Calculated properties

Ba2Gd(BO3)2Cl (P21/m) by r²SCAN => average Bader volume of Ba 25.2 Å^3, average Bader volume of Gd 14.2 Å^3, average Bader volume of B 1.7 Å^3, average Bader volume of O 15.8 Å^3, average Bader volume of Cl 33.0 Å^3
BaAg2AsSe4 (I222) by r²SCAN+rVV10 => main component V<sub>zz</sub> of the EFG tensor at Ag -12.4 ×10²¹ V/m², asymmetry parameter of the electric field gradient at Ag 0.45, main component V<sub>zz</sub> of the EFG tensor at Ba -3.68 ×10²¹ V/m², asymmetry parameter of the electric field gradient at Ba 0.46, Ba quadrupolar coupling magnitude 21.0 MHz, Ba NQR frequency ν<sub>NQR</sub> (highest line) 10.9 MHz
Ag<sub>2</sub>Br<sub>2</sub>Cl (C2/m) by r²SCAN+rVV10 => compression modulus 30 GPa
Rb3Te6UY2 (#12) by HSE06 => computed lowest direct bandgap 1.44 eV